Simulation summary

hybrid DFT (HSE06) gives a neutral Au vacancy in Sc3Au2CuZn3 intermetallic (P31m) (27-atom cell, from the pure elements) (remark: doubtful: it includes the strain energy of another functional's geometry) a defect formation energy of 1.9 eV.

hybrid DFT (HSE06) predicts that Mg substituting for Si in Co2AlSi2 (P-3m1) (16.7% Mg) has a density of states within about 0.4 eV of the Fermi level of 0.359 states/eV per atom.

r²SCAN+D3(BJ) predicts that Sn2SiGeS4Se4 (P-1) has a volume of 23 Å³ per atom.

WC gives a Cs2Al2P2S(010) slab (C2/m) (9.9 Å film) an electron affinity of 2.0 eV.

DFT (r2SCAN) predicts that Ta2Nb2Se3S3 (Pm) has a transverse speed of sound in a polycrystal of 2.496 km/s and an elastic Debye temperature of 307.1 K.

rMS-RPBEl predicts that the (110) facet of RhCo2Ni intermetallic (P4mm) (7.2 Å film) has a work function of 4.5 eV.

optPBE-vdW gives a film with its surfaces parallel to the (001) planes of Sc5Bi4Se (scandium bismuth selenide) (about 15 Å thick (on the ordered crystal's own axes), with Sb for the outermost Bi) a density of states within about 0.2 eV of the Fermi level of 0.283 states/eV per atom.

WC gives a film with its surfaces parallel to the (110) planes of CaLaS2 (calcium lanthanum sulfide) (about 12 Å thick ({100} on the underlying cubic axes)) a work function of 2.0 eV.

hybrid DFT (HSE06) predicts that Zn-site Al (site 4 of 7) in Zn7S4Se3 (Cm) (1 in 14) (remark: doubtful: the cell, or its vacuum, may be too small for this result) has a substitution energy of 1.5 eV.

r²SCAN+rVV10 gives V5RuGe2 (P-4m2) a density of states within about 0.4 eV of the Fermi level of 0.557 states/eV per atom.

DFT (r2SCAN) gives beta-Y2NCl3 a lattice constant a of 15.78 Å, a lattice constant b of 3.826 Å, a lattice constant c of 10.53 Å, a density of 3.604 g/cm³, a mean distance to the nearest neighbour of 2.503 Å and a β of the conventional cell of 120.2 °.

DFT (r2SCAN) gives Cs2SrZn2Se4 (cesium strontium zinc selenide) (C2/m) a mean electron mass of 0.25 electron masses.